crystal & system & functional & remark & shift in the top-electrode electron injection barrier, referenced to the stoichiometric interface [eV] \\
\hline
Ru/o-Hf0.5Zr0.5O2/Ru stack in short circuit ((111)-oriented Pca2_1 film, (0001)-oriented metal) & 6 cation planes thick, ordered alloy, hcp Ru strained to fit the film, abrupt single-domain model, polarization counted from cubic fluorite, with W in place of all the outermost cations and 1 O added for each outermost cation at its top interface, polarized away from the top interface & RPBE on r2SCAN+rVV10 geometries & not checked against measurements; the film became distorted at an interface & -0.05 \\